Relaxed structures from a DFT study of these cases:
- a 2-atom Ni cluster on Pt(111)
- a single Ni adatom on Pt(111)
- a 3-atom Ni cluster on Pt(111)
- a 4-atom Ni cluster on Pt(111)
- a 5-atom Ni cluster on Pt(111)
- a 6-atom Ni cluster on Pt(111)

They can include metastable forms and reference structures, such as a clean host or a free molecule. Learned potentials proposed many of the starting structures, and made any amorphous part.

A slab (NiPt64, net moment 1.8 μB), relaxed in r2SCAN+rVV10 with the first 32 atoms held:
65
Lattice="11.1036 0 0 5.5518 9.616 0 0 0 25.3" pbc="T T F"
Pt 1.388 0.801 2
Pt 4.164 0.801 2
Pt 6.94 0.801 2
Pt 9.716 0.801 2
Pt 2.776 3.205 2
Pt 5.552 3.205 2
Pt 8.328 3.205 2
Pt 11.104 3.205 2
Pt 4.164 5.609 2
Pt 6.94 5.609 2
Pt 9.716 5.609 2
Pt 12.492 5.609 2
Pt 5.552 8.013 2
Pt 8.328 8.013 2
Pt 11.104 8.013 2
Pt 13.879 8.013 2
Pt 2.776 1.603 4.266
Pt 5.552 1.603 4.266
Pt 8.328 1.603 4.266
Pt 11.104 1.603 4.266
Pt 4.164 4.007 4.266
Pt 6.94 4.007 4.266
Pt 9.716 4.007 4.266
Pt 12.492 4.007 4.266
Pt 5.552 6.411 4.266
Pt 8.328 6.411 4.266
Pt 11.104 6.411 4.266
Pt 13.879 6.411 4.266
Pt 6.94 8.815 4.266
Pt 9.716 8.815 4.266
Pt 12.492 8.815 4.266
Pt 15.267 8.815 4.266
Pt 0.017 0.01 6.521
Pt 2.779 0.008 6.531
Pt 5.541 0.01 6.521
Pt 8.331 0.003 6.502
Pt 1.396 2.403 6.531
Pt 4.162 2.404 6.531
Pt 6.941 2.407 6.51
Pt 9.721 2.407 6.51
Pt 2.779 4.795 6.521
Pt 5.554 4.808 6.51
Pt 8.331 4.81 6.51
Pt 11.107 4.808 6.51
Pt 4.168 7.214 6.502
Pt 6.944 7.216 6.51
Pt 9.717 7.216 6.51
Pt 12.494 7.214 6.502
Pt 1.343 0.776 8.841
Pt 4.219 0.777 8.842
Pt 6.958 0.802 8.793
Pt 9.707 0.802 8.792
Pt 5.564 3.214 8.797
Pt 8.332 3.211 8.793
Pt 11.1 3.213 8.797
Pt 2.781 3.267 8.842
Pt 4.173 5.626 8.792
Pt 6.946 5.611 8.793
Pt 9.716 5.611 8.793
Pt 12.491 5.625 8.792
Pt 5.547 8.007 8.792
Pt 8.332 8.008 8.797
Pt 11.116 8.006 8.792
Pt 13.884 8.017 8.79
Ni 2.781 1.606 10.617

A slab (NiPt64, net moment 2.6 μB), relaxed in r2SCAN+rVV10 with the first 32 atoms held:
65
Lattice="11.1036 0 0 5.5518 9.616 0 0 0 25.3" pbc="T T F"
Pt 1.388 0.801 2
Pt 4.164 0.801 2
Pt 6.94 0.801 2
Pt 9.716 0.801 2
Pt 2.776 3.205 2
Pt 5.552 3.205 2
Pt 8.328 3.205 2
Pt 11.104 3.205 2
Pt 4.164 5.609 2
Pt 6.94 5.609 2
Pt 9.716 5.609 2
Pt 12.492 5.609 2
Pt 5.552 8.013 2
Pt 8.328 8.013 2
Pt 11.104 8.013 2
Pt 13.879 8.013 2
Pt 2.776 1.603 4.266
Pt 5.552 1.603 4.266
Pt 8.328 1.603 4.266
Pt 11.104 1.603 4.266
Pt 4.164 4.007 4.266
Pt 6.94 4.007 4.266
Pt 9.716 4.007 4.266
Pt 12.492 4.007 4.266
Pt 5.552 6.411 4.266
Pt 8.328 6.411 4.266
Pt 11.104 6.411 4.266
Pt 13.879 6.411 4.266
Pt 6.94 8.815 4.266
Pt 9.716 8.815 4.266
Pt 12.492 8.815 4.266
Pt 15.267 8.815 4.266
Pt 0.002 0.002 6.51
Pt 8.33 0.002 6.511
Pt 1.392 2.407 6.507
Pt 4.166 2.401 6.508
Pt 6.94 2.407 6.506
Pt 9.718 2.406 6.51
Pt 5.558 4.812 6.508
Pt 8.337 4.813 6.521
Pt 11.099 4.813 6.519
Pt 13.878 4.812 6.508
Pt 4.166 7.212 6.506
Pt 6.948 7.218 6.521
Pt 9.717 7.213 6.54
Pt 12.487 7.218 6.52
Pt 8.329 9.611 6.519
Pt 11.105 9.61 6.52
Pt 1.383 0.816 8.796
Pt 4.165 0.812 8.794
Pt 6.947 0.817 8.796
Pt 9.717 0.803 8.795
Pt 2.78 3.209 8.795
Pt 5.55 3.209 8.794
Pt 8.319 3.195 8.796
Pt 11.113 3.195 8.796
Pt 4.165 5.608 8.794
Pt 6.931 5.606 8.795
Pt 9.715 5.553 8.835
Pt 12.501 5.606 8.794
Pt 5.537 8.013 8.796
Pt 8.277 8.042 8.835
Pt 11.155 8.044 8.832
Pt 13.896 8.014 8.796
Ni 9.722 7.217 10.612

A slab (NiPt64, net moment 1.4 μB), relaxed in RPBE with the first 32 atoms held:
65
Lattice="11.2939 0 0 5.6469 9.7808 0 0 0 25.7336" pbc="T T F"
Pt 1.412 0.815 2.034
Pt 4.235 0.815 2.034
Pt 7.059 0.815 2.034
Pt 9.883 0.815 2.034
Pt 2.824 3.26 2.034
Pt 5.647 3.26 2.034
Pt 8.471 3.26 2.034
Pt 11.294 3.26 2.034
Pt 4.235 5.705 2.034
Pt 7.059 5.705 2.034
Pt 9.883 5.705 2.034
Pt 12.706 5.705 2.034
Pt 5.647 8.15 2.034
Pt 8.471 8.15 2.034
Pt 11.294 8.15 2.034
Pt 14.117 8.15 2.034
Pt 2.824 1.631 4.339
Pt 5.647 1.631 4.339
Pt 8.471 1.631 4.339
Pt 11.294 1.631 4.339
Pt 4.235 4.076 4.339
Pt 7.059 4.076 4.339
Pt 9.883 4.076 4.339
Pt 12.706 4.076 4.339
Pt 5.647 6.521 4.339
Pt 8.471 6.521 4.339
Pt 11.294 6.521 4.339
Pt 14.117 6.521 4.339
Pt 7.059 8.966 4.339
Pt 9.883 8.966 4.339
Pt 12.706 8.966 4.339
Pt 15.529 8.966 4.339
Pt 0.014 0.009 6.631
Pt 2.823 0.006 6.637
Pt 5.631 0.009 6.632
Pt 1.417 2.443 6.637
Pt 4.229 2.442 6.637
Pt 7.057 2.445 6.615
Pt 9.883 2.445 6.615
Pt 2.823 4.873 6.632
Pt 5.645 4.889 6.615
Pt 8.47 4.891 6.613
Pt 11.294 4.89 6.615
Pt 7.059 7.337 6.615
Pt 9.881 7.337 6.615
Pt 12.706 7.336 6.606
Pt 15.527 7.336 6.606
Pt 14.116 9.78 6.606
Pt 7.084 0.813 8.934
Pt 9.853 0.813 8.933
Pt 5.65 3.263 8.932
Pt 8.47 3.269 8.934
Pt 11.288 3.264 8.932
Pt 4.245 5.73 8.934
Pt 7.065 5.701 8.934
Pt 9.875 5.702 8.935
Pt 12.693 5.731 8.934
Pt 5.63 8.128 8.933
Pt 8.469 8.145 8.932
Pt 11.309 8.129 8.934
Pt 14.116 8.151 8.937
Pt 1.336 0.772 8.973
Pt 4.307 0.772 8.974
Pt 2.821 3.345 8.973
Ni 2.821 1.63 10.737

A slab (Ni2Pt64, net moment 1.7 μB), relaxed in r2SCAN+rVV10 with the first 32 atoms held:
66
Lattice="11.1036 0 0 5.5518 9.616 0 0 0 25.3" pbc="T T F"
Pt 1.388 0.801 2
Pt 4.164 0.801 2
Pt 6.94 0.801 2
Pt 9.716 0.801 2
Pt 2.776 3.205 2
Pt 5.552 3.205 2
Pt 8.328 3.205 2
Pt 11.104 3.205 2
Pt 4.164 5.609 2
Pt 6.94 5.609 2
Pt 9.716 5.609 2
Pt 12.492 5.609 2
Pt 5.552 8.013 2
Pt 8.328 8.013 2
Pt 11.104 8.013 2
Pt 13.879 8.013 2
Pt 2.776 1.603 4.266
Pt 5.552 1.603 4.266
Pt 8.328 1.603 4.266
Pt 11.104 1.603 4.266
Pt 4.164 4.007 4.266
Pt 6.94 4.007 4.266
Pt 9.716 4.007 4.266
Pt 12.492 4.007 4.266
Pt 5.552 6.411 4.266
Pt 8.328 6.411 4.266
Pt 11.104 6.411 4.266
Pt 13.879 6.411 4.266
Pt 6.94 8.815 4.266
Pt 9.716 8.815 4.266
Pt 12.492 8.815 4.266
Pt 15.267 8.815 4.266
Pt 2.783 0 6.5
Pt 5.565 0.009 6.517
Pt 8.33 0.003 6.534
Pt 1.389 2.406 6.51
Pt 4.17 2.408 6.509
Pt 6.949 2.403 6.533
Pt 9.713 2.406 6.526
Pt 2.781 4.813 6.51
Pt 5.554 4.81 6.512
Pt 8.326 4.8 6.516
Pt 11.106 4.816 6.5
Pt 6.932 7.216 6.516
Pt 9.716 7.213 6.499
Pt 12.505 7.221 6.517
Pt 15.27 7.222 6.533
Pt 5.551 9.614 6.526
Pt 1.431 0.804 8.792
Pt 4.154 0.801 8.794
Pt 6.882 0.787 8.836
Pt 9.803 0.854 8.787
Pt 2.784 3.212 8.795
Pt 5.544 3.213 8.802
Pt 11.125 3.244 8.792
Pt 4.165 5.602 8.803
Pt 6.939 5.611 8.803
Pt 9.712 5.618 8.795
Pt 12.484 5.603 8.795
Pt 8.332 8.009 8.795
Pt 11.086 8.005 8.784
Pt 13.837 7.973 8.836
Pt 8.319 3.25 8.86
Pt 5.585 7.986 8.859
Ni 8.356 1.421 10.658
Ni 15.123 8.932 10.658

A slab (Ni2Pt64, net moment 3.6 μB), relaxed in r2SCAN+rVV10 with the first 32 atoms held:
66
Lattice="11.1036 0 0 5.5518 9.616 0 0 0 25.3" pbc="T T F"
Pt 1.388 0.801 2
Pt 4.164 0.801 2
Pt 6.94 0.801 2
Pt 9.716 0.801 2
Pt 2.776 3.205 2
Pt 5.552 3.205 2
Pt 8.328 3.205 2
Pt 11.104 3.205 2
Pt 4.164 5.609 2
Pt 6.94 5.609 2
Pt 9.716 5.609 2
Pt 12.492 5.609 2
Pt 5.552 8.013 2
Pt 8.328 8.013 2
Pt 11.104 8.013 2
Pt 13.879 8.013 2
Pt 2.776 1.603 4.266
Pt 5.552 1.603 4.266
Pt 8.328 1.603 4.266
Pt 11.104 1.603 4.266
Pt 4.164 4.007 4.266
Pt 6.94 4.007 4.266
Pt 9.716 4.007 4.266
Pt 12.492 4.007 4.266
Pt 5.552 6.411 4.266
Pt 8.328 6.411 4.266
Pt 11.104 6.411 4.266
Pt 13.879 6.411 4.266
Pt 6.94 8.815 4.266
Pt 9.716 8.815 4.266
Pt 12.492 8.815 4.266
Pt 15.267 8.815 4.266
Pt 0.004 0.002 6.51
Pt 2.781 0 6.5
Pt 5.56 0.007 6.517
Pt 8.328 0.004 6.536
Pt 4.16 2.407 6.506
Pt 6.944 2.406 6.523
Pt 9.717 2.409 6.536
Pt 12.484 2.411 6.522
Pt 5.551 4.816 6.506
Pt 8.329 4.803 6.518
Pt 11.106 4.806 6.52
Pt 13.88 4.813 6.511
Pt 6.946 7.213 6.501
Pt 9.726 7.21 6.506
Pt 12.498 7.218 6.52
Pt 15.26 7.222 6.522
Pt 1.429 0.799 8.793
Pt 4.148 0.803 8.798
Pt 6.874 0.832 8.826
Pt 9.805 0.755 8.782
Pt 2.778 3.215 8.801
Pt 5.524 3.225 8.791
Pt 8.272 3.25 8.829
Pt 4.16 5.609 8.8
Pt 6.933 5.627 8.798
Pt 9.714 5.62 8.798
Pt 12.487 5.617 8.805
Pt 5.578 7.986 8.792
Pt 8.337 8.011 8.794
Pt 11.097 8.015 8.799
Pt 11.136 3.242 8.853
Pt 13.867 7.976 8.854
Ni 8.345 0.207 10.651
Ni 9.56 2.299 10.652

A slab (Ni2Pt64, net moment 2.8 μB), relaxed in RPBE with the first 32 atoms held:
66
Lattice="11.2939 0 0 5.6469 9.7808 0 0 0 25.7336" pbc="T T F"
Pt 1.412 0.815 2.034
Pt 4.235 0.815 2.034
Pt 7.059 0.815 2.034
Pt 9.883 0.815 2.034
Pt 2.824 3.26 2.034
Pt 5.647 3.26 2.034
Pt 8.471 3.26 2.034
Pt 11.294 3.26 2.034
Pt 4.235 5.705 2.034
Pt 7.059 5.705 2.034
Pt 9.883 5.705 2.034
Pt 12.706 5.705 2.034
Pt 5.647 8.15 2.034
Pt 8.471 8.15 2.034
Pt 11.294 8.15 2.034
Pt 14.117 8.15 2.034
Pt 2.824 1.631 4.339
Pt 5.647 1.631 4.339
Pt 8.471 1.631 4.339
Pt 11.294 1.631 4.339
Pt 4.235 4.076 4.339
Pt 7.059 4.076 4.339
Pt 9.883 4.076 4.339
Pt 12.706 4.076 4.339
Pt 5.647 6.521 4.339
Pt 8.471 6.521 4.339
Pt 11.294 6.521 4.339
Pt 14.117 6.521 4.339
Pt 7.059 8.966 4.339
Pt 9.883 8.966 4.339
Pt 12.706 8.966 4.339
Pt 15.529 8.966 4.339
Pt 0.004 0.005 6.633
Pt 5.668 0.011 6.629
Pt 8.48 0.006 6.644
Pt 4.247 2.45 6.615
Pt 7.076 2.445 6.641
Pt 9.888 2.447 6.634
Pt 1.422 2.452 6.615
Pt 2.833 4.899 6.615
Pt 5.652 4.894 6.618
Pt 8.471 4.878 6.629
Pt 11.297 4.904 6.604
Pt 7.048 7.343 6.628
Pt 9.88 7.335 6.603
Pt 12.725 7.349 6.629
Pt 15.537 7.352 6.64
Pt 8.484 9.777 6.604
Pt 1.485 0.827 8.93
Pt 4.225 0.826 8.939
Pt 10.013 0.891 8.917
Pt 2.855 3.279 8.94
Pt 5.66 3.271 8.942
Pt 11.341 3.319 8.93
Pt 4.25 5.712 8.942
Pt 7.069 5.712 8.945
Pt 9.89 5.724 8.945
Pt 12.71 5.692 8.939
Pt 8.489 8.15 8.945
Pt 11.259 8.131 8.931
Pt 6.984 0.78 8.97
Pt 8.484 3.322 9.006
Pt 5.707 8.132 9.005
Pt 14.05 8.105 8.97
Ni 8.497 1.437 10.777
Ni 15.377 9.085 10.778

A slab (Ni3Pt64, net moment 4.3 μB), relaxed in r2SCAN+rVV10 with the first 32 atoms held:
67
Lattice="11.1036 0 0 5.5518 9.616 0 0 0 25.3" pbc="T T F"
Pt 1.388 0.801 2
Pt 4.164 0.801 2
Pt 6.94 0.801 2
Pt 9.716 0.801 2
Pt 2.776 3.205 2
Pt 5.552 3.205 2
Pt 8.328 3.205 2
Pt 11.104 3.205 2
Pt 4.164 5.609 2
Pt 6.94 5.609 2
Pt 9.716 5.609 2
Pt 12.492 5.609 2
Pt 5.552 8.013 2
Pt 8.328 8.013 2
Pt 11.104 8.013 2
Pt 13.879 8.013 2
Pt 2.776 1.603 4.266
Pt 5.552 1.603 4.266
Pt 8.328 1.603 4.266
Pt 11.104 1.603 4.266
Pt 4.164 4.007 4.266
Pt 6.94 4.007 4.266
Pt 9.716 4.007 4.266
Pt 12.492 4.007 4.266
Pt 5.552 6.411 4.266
Pt 8.328 6.411 4.266
Pt 11.104 6.411 4.266
Pt 13.879 6.411 4.266
Pt 6.94 8.815 4.266
Pt 9.716 8.815 4.266
Pt 12.492 8.815 4.266
Pt 15.267 8.815 4.266
Pt 11.101 -0.001 6.535
Pt 4.16 2.402 6.511
Pt 6.94 2.402 6.511
Pt 9.72 2.402 6.531
Pt 12.484 2.402 6.531
Pt 5.55 4.811 6.511
Pt 8.33 4.81 6.503
Pt 11.102 4.8 6.516
Pt 13.874 4.81 6.503
Pt 6.939 7.218 6.531
Pt 9.707 7.215 6.516
Pt 12.496 7.215 6.516
Pt 15.264 7.218 6.531
Pt 8.321 9.611 6.531
Pt 11.102 9.611 6.503
Pt 13.882 9.611 6.532
Pt 1.462 0.845 8.808
Pt 4.191 0.801 8.801
Pt 6.903 0.801 8.801
Pt 9.633 0.845 8.809
Pt 2.788 3.231 8.801
Pt 5.547 3.204 8.8
Pt 8.306 3.231 8.801
Pt 4.144 5.58 8.801
Pt 6.95 5.58 8.801
Pt 9.717 5.611 8.802
Pt 12.481 5.612 8.802
Pt 5.548 7.922 8.809
Pt 11.099 8.005 8.802
Pt 11.099 3.241 8.877
Pt 8.356 7.993 8.877
Pt 13.843 7.994 8.878
Ni 11.1 1.44 10.683
Ni 6.796 8.895 10.683
Ni 15.406 8.896 10.684

A slab (Ni3Pt64, net moment 4.7 μB), relaxed in RPBE with the first 32 atoms held:
67
Lattice="11.2939 0 0 5.6469 9.7808 0 0 0 25.7336" pbc="T T F"
Pt 1.412 0.815 2.034
Pt 4.235 0.815 2.034
Pt 7.059 0.815 2.034
Pt 9.883 0.815 2.034
Pt 2.824 3.26 2.034
Pt 5.647 3.26 2.034
Pt 8.471 3.26 2.034
Pt 11.294 3.26 2.034
Pt 4.235 5.705 2.034
Pt 7.059 5.705 2.034
Pt 9.883 5.705 2.034
Pt 12.706 5.705 2.034
Pt 5.647 8.15 2.034
Pt 8.471 8.15 2.034
Pt 11.294 8.15 2.034
Pt 14.117 8.15 2.034
Pt 2.824 1.631 4.339
Pt 5.647 1.631 4.339
Pt 8.471 1.631 4.339
Pt 11.294 1.631 4.339
Pt 4.235 4.076 4.339
Pt 7.059 4.076 4.339
Pt 9.883 4.076 4.339
Pt 12.706 4.076 4.339
Pt 5.647 6.521 4.339
Pt 8.471 6.521 4.339
Pt 11.294 6.521 4.339
Pt 14.117 6.521 4.339
Pt 7.059 8.966 4.339
Pt 9.883 8.966 4.339
Pt 12.706 8.966 4.339
Pt 15.529 8.966 4.339
Pt 0 0.001 6.639
Pt 4.234 2.445 6.617
Pt 7.061 2.445 6.617
Pt 9.889 2.443 6.639
Pt 12.7 2.443 6.639
Pt 5.647 4.893 6.617
Pt 8.477 4.895 6.609
Pt 11.294 4.883 6.627
Pt 14.111 4.895 6.609
Pt 7.059 7.343 6.639
Pt 9.875 7.34 6.627
Pt 12.713 7.34 6.628
Pt 15.529 7.343 6.639
Pt 8.465 9.778 6.639
Pt 11.294 9.774 6.609
Pt 14.123 9.778 6.639
Pt 4.277 0.818 8.943
Pt 7.017 0.818 8.943
Pt 1.509 0.872 8.926
Pt 9.785 0.872 8.926
Pt 2.846 3.296 8.943
Pt 5.647 3.261 8.946
Pt 8.448 3.296 8.943
Pt 4.216 5.669 8.943
Pt 7.078 5.669 8.943
Pt 5.647 8.039 8.925
Pt 11.294 3.315 9.025
Pt 9.89 5.711 8.954
Pt 12.698 5.711 8.954
Pt 8.517 8.125 9.024
Pt 11.294 8.143 8.954
Pt 14.071 8.125 9.024
Ni 11.294 1.431 10.819
Ni 6.886 9.066 10.819
Ni 15.702 9.066 10.819

A slab (Ni4Pt64, net moment 5.2 μB), relaxed in r2SCAN+rVV10 with the first 32 atoms held:
68
Lattice="11.1036 0 0 5.5518 9.616 0 0 0 25.3" pbc="T T F"
Pt 1.388 0.801 2
Pt 4.164 0.801 2
Pt 6.94 0.801 2
Pt 9.716 0.801 2
Pt 2.776 3.205 2
Pt 5.552 3.205 2
Pt 8.328 3.205 2
Pt 11.104 3.205 2
Pt 4.164 5.609 2
Pt 6.94 5.609 2
Pt 9.716 5.609 2
Pt 12.492 5.609 2
Pt 5.552 8.013 2
Pt 8.328 8.013 2
Pt 11.104 8.013 2
Pt 13.879 8.013 2
Pt 2.776 1.603 4.266
Pt 5.552 1.603 4.266
Pt 8.328 1.603 4.266
Pt 11.104 1.603 4.266
Pt 4.164 4.007 4.266
Pt 6.94 4.007 4.266
Pt 9.716 4.007 4.266
Pt 12.492 4.007 4.266
Pt 5.552 6.411 4.266
Pt 8.328 6.411 4.266
Pt 11.104 6.411 4.266
Pt 13.879 6.411 4.266
Pt 6.94 8.815 4.266
Pt 9.716 8.815 4.266
Pt 12.492 8.815 4.266
Pt 15.267 8.815 4.266
Pt 5.551 0.02 6.518
Pt 4.165 2.412 6.53
Pt 6.936 2.412 6.53
Pt 9.716 2.407 6.514
Pt 12.491 2.407 6.514
Pt 5.55 4.8 6.518
Pt 8.336 4.814 6.519
Pt 11.103 4.822 6.537
Pt 13.869 4.815 6.52
Pt 6.942 7.214 6.519
Pt 9.701 7.211 6.521
Pt 12.504 7.211 6.521
Pt 15.263 7.215 6.518
Pt 5.551 9.613 6.504
Pt 8.331 9.614 6.536
Pt 13.875 9.614 6.537
Pt 11.103 8.024 8.697
Pt 1.344 0.807 8.808
Pt 4.052 0.849 8.826
Pt 7.047 0.849 8.828
Pt 9.755 0.807 8.809
Pt 2.758 3.232 8.811
Pt 8.34 3.231 8.811
Pt 11.101 3.207 8.812
Pt 4.168 5.611 8.802
Pt 6.93 5.611 8.801
Pt 5.549 8.006 8.811
Pt 5.549 3.226 8.883
Pt 9.684 5.574 8.868
Pt 12.517 5.577 8.873
Pt 8.275 8.004 8.886
Pt 13.928 8.005 8.886
Ni 5.548 1.376 10.675
Ni 11.092 6.597 10.674
Ni 9.915 8.804 10.717
Ni 12.286 8.804 10.718

A slab (Ni4Pt64, net moment 6.9 μB), relaxed in r2SCAN+rVV10 with the first 32 atoms held:
68
Lattice="11.1036 0 0 5.5518 9.616 0 0 0 25.3" pbc="T T F"
Pt 1.388 0.801 2
Pt 4.164 0.801 2
Pt 6.94 0.801 2
Pt 9.716 0.801 2
Pt 2.776 3.205 2
Pt 5.552 3.205 2
Pt 8.328 3.205 2
Pt 11.104 3.205 2
Pt 4.164 5.609 2
Pt 6.94 5.609 2
Pt 9.716 5.609 2
Pt 12.492 5.609 2
Pt 5.552 8.013 2
Pt 8.328 8.013 2
Pt 11.104 8.013 2
Pt 13.879 8.013 2
Pt 2.776 1.603 4.266
Pt 5.552 1.603 4.266
Pt 8.328 1.603 4.266
Pt 11.104 1.603 4.266
Pt 4.164 4.007 4.266
Pt 6.94 4.007 4.266
Pt 9.716 4.007 4.266
Pt 12.492 4.007 4.266
Pt 5.552 6.411 4.266
Pt 8.328 6.411 4.266
Pt 11.104 6.411 4.266
Pt 13.879 6.411 4.266
Pt 6.94 8.815 4.266
Pt 9.716 8.815 4.266
Pt 12.492 8.815 4.266
Pt 15.267 8.815 4.266
Pt 8.332 0.003 6.523
Pt 1.39 2.405 6.512
Pt 4.171 2.405 6.512
Pt 6.949 2.411 6.526
Pt 9.715 2.411 6.526
Pt 2.78 4.814 6.512
Pt 5.561 4.814 6.507
Pt 8.332 4.805 6.524
Pt 11.102 4.814 6.508
Pt 4.174 7.217 6.526
Pt 6.938 7.218 6.524
Pt 9.725 7.218 6.525
Pt 12.489 7.217 6.526
Pt 5.557 9.612 6.526
Pt 8.332 9.612 6.508
Pt 11.106 9.612 6.526
Pt 1.428 0.807 8.806
Pt 4.138 0.806 8.805
Pt 6.868 0.851 8.773
Pt 9.803 0.852 8.773
Pt 2.783 3.21 8.801
Pt 5.543 3.238 8.805
Pt 11.128 3.239 8.806
Pt 4.187 5.586 8.805
Pt 6.954 5.618 8.809
Pt 9.715 5.618 8.81
Pt 12.482 5.586 8.806
Pt 13.886 7.927 8.773
Pt 8.335 8.009 8.81
Pt 8.335 3.232 8.886
Pt 5.578 8.007 8.886
Pt 11.091 8.007 8.886
Ni 8.334 1.444 10.706
Ni 12.636 8.898 10.706
Ni 15.133 8.9 10.706
Ni 8.333 0.003 12.468

A slab (Ni4Pt64, net moment 4.3 μB), relaxed in r2SCAN+rVV10 with the first 32 atoms held:
68
Lattice="11.1036 0 0 5.5518 9.616 0 0 0 25.3" pbc="T T F"
Pt 1.388 0.801 2
Pt 4.164 0.801 2
Pt 6.94 0.801 2
Pt 9.716 0.801 2
Pt 2.776 3.205 2
Pt 5.552 3.205 2
Pt 8.328 3.205 2
Pt 11.104 3.205 2
Pt 4.164 5.609 2
Pt 6.94 5.609 2
Pt 9.716 5.609 2
Pt 12.492 5.609 2
Pt 5.552 8.013 2
Pt 8.328 8.013 2
Pt 11.104 8.013 2
Pt 13.879 8.013 2
Pt 2.776 1.603 4.266
Pt 5.552 1.603 4.266
Pt 8.328 1.603 4.266
Pt 11.104 1.603 4.266
Pt 4.164 4.007 4.266
Pt 6.94 4.007 4.266
Pt 9.716 4.007 4.266
Pt 12.492 4.007 4.266
Pt 5.552 6.411 4.266
Pt 8.328 6.411 4.266
Pt 11.104 6.411 4.266
Pt 13.879 6.411 4.266
Pt 6.94 8.815 4.266
Pt 9.716 8.815 4.266
Pt 12.492 8.815 4.266
Pt 15.267 8.815 4.266
Pt 5.551 0.016 6.521
Pt 11.103 0.003 6.515
Pt 4.159 2.398 6.516
Pt 6.944 2.398 6.516
Pt 9.717 2.403 6.516
Pt 12.489 2.403 6.515
Pt 5.551 4.808 6.5
Pt 8.335 4.808 6.516
Pt 11.103 4.815 6.537
Pt 13.871 4.808 6.516
Pt 6.942 7.22 6.516
Pt 9.702 7.205 6.521
Pt 12.504 7.205 6.521
Pt 15.263 7.22 6.516
Pt 8.333 9.613 6.537
Pt 13.873 9.613 6.538
Pt 11.103 8.014 8.707
Pt 1.373 0.808 8.812
Pt 9.726 0.809 8.812
Pt 2.776 3.207 8.804
Pt 5.55 3.206 8.787
Pt 8.323 3.207 8.805
Pt 11.101 3.191 8.812
Pt 4.163 5.609 8.787
Pt 6.936 5.609 8.788
Pt 5.549 8.01 8.805
Pt 4.138 0.84 8.866
Pt 6.963 0.84 8.866
Pt 9.692 5.569 8.865
Pt 12.511 5.569 8.866
Pt 8.28 8.015 8.866
Pt 13.924 8.016 8.866
Ni 11.101 6.545 10.709
Ni 9.831 8.746 10.709
Ni 12.374 8.748 10.711
Ni 11.102 8.012 12.478

A slab (Ni4Pt64, net moment 5.4 μB), relaxed in RPBE with the first 32 atoms held:
68
Lattice="11.2939 0 0 5.6469 9.7808 0 0 0 25.7336" pbc="T T F"
Pt 1.412 0.815 2.034
Pt 4.235 0.815 2.034
Pt 7.059 0.815 2.034
Pt 9.883 0.815 2.034
Pt 2.824 3.26 2.034
Pt 5.647 3.26 2.034
Pt 8.471 3.26 2.034
Pt 11.294 3.26 2.034
Pt 4.235 5.705 2.034
Pt 7.059 5.705 2.034
Pt 9.883 5.705 2.034
Pt 12.706 5.705 2.034
Pt 5.647 8.15 2.034
Pt 8.471 8.15 2.034
Pt 11.294 8.15 2.034
Pt 14.117 8.15 2.034
Pt 2.824 1.631 4.339
Pt 5.647 1.631 4.339
Pt 8.471 1.631 4.339
Pt 11.294 1.631 4.339
Pt 4.235 4.076 4.339
Pt 7.059 4.076 4.339
Pt 9.883 4.076 4.339
Pt 12.706 4.076 4.339
Pt 5.647 6.521 4.339
Pt 8.471 6.521 4.339
Pt 11.294 6.521 4.339
Pt 14.117 6.521 4.339
Pt 7.059 8.966 4.339
Pt 9.883 8.966 4.339
Pt 12.706 8.966 4.339
Pt 15.529 8.966 4.339
Pt 2.828 -0.001 6.641
Pt 5.647 0.017 6.626
Pt 8.467 0 6.641
Pt 9.884 2.448 6.619
Pt 12.704 2.448 6.619
Pt 4.239 2.45 6.637
Pt 7.056 2.45 6.637
Pt 5.647 4.873 6.631
Pt 8.481 4.898 6.628
Pt 11.294 4.905 6.645
Pt 14.107 4.898 6.628
Pt 4.233 7.333 6.625
Pt 7.062 7.333 6.625
Pt 9.87 7.335 6.628
Pt 12.718 7.335 6.628
Pt 5.647 9.773 6.608
Pt 11.294 8.154 8.812
Pt 1.36 0.819 8.947
Pt 9.934 0.819 8.947
Pt 2.807 3.283 8.95
Pt 8.488 3.283 8.95
Pt 4.105 0.861 8.957
Pt 7.19 0.861 8.957
Pt 5.647 3.272 9.041
Pt 11.294 3.266 8.955
Pt 4.25 5.695 8.953
Pt 7.044 5.695 8.954
Pt 9.841 5.665 9.019
Pt 12.747 5.665 9.018
Pt 5.647 8.136 8.957
Pt 8.397 8.13 9.02
Pt 14.191 8.13 9.02
Ni 5.647 1.333 10.831
Ni 11.295 6.749 10.837
Ni 10.08 8.928 10.846
Ni 12.508 8.928 10.846
